DFT results

| formula | space group | functional | plasma frequency ω<sub>p</sub> [eV] | r.m.s. Fermi speed [×10⁵ m/s] | ρλ [×10⁻¹⁶ Ω m²] | minimum plasma frequency [eV] | maximum plasma frequency [eV] | best-axis ρλ [×10⁻¹⁶ Ω m²] |
|---|---|---|---|---|---|---|---|---|
| In<sub>3</sub>AgLa<sub>4</sub> | P4/mmm, no. 123 | DFT (r2SCAN) | 3.23 | 4.11 | 23.1 | 3.22 | 3.23 | 22.3 |
| LaSr<sub>3</sub> | P-6m2, no. 187 | DFT (r2SCAN) | 0.86 | 2.10 | 154 | 0.56 | 0.98 | 121 |
| Sc5InGa4 | P4/mmm | DFT (r2SCAN) | 3.04 | 4.29 | 28.2 | 2.01 | 3.44 | 22.3 |
| Cu<sub>2</sub>Ni | C2/m, no. 12 | DFT (r2SCAN) | 4.99 | 4.51 | 9.83 | 4.17 | 5.86 | 7.01 |